Calculated properties

| Compound | Space group | System | Theory | Remark | Result |
|---|---|---|---|---|---|
| CdTe | F-43m | Ca migration by the vacancy mechanism, zinc-blende, on Cd's site, paired with a vacancy of Cd, charge -2 | HSE | - | 3D migration energy barrier Em 1.13 eV; highest transition state energy for dopant hopping 0.30 eV |
| β-Ga₂O₃ | - | indium interstitial migration, q=+3 | RPA+ on r2SCAN's orbitals | In r2SCAN a form with the displaced host atom further from the guest, or the host further rearranged, lies up to 0.2 eV below the lowest compact form; this method missed its lab check | migration energy Em parallel to [0 1 0] 1.01 eV |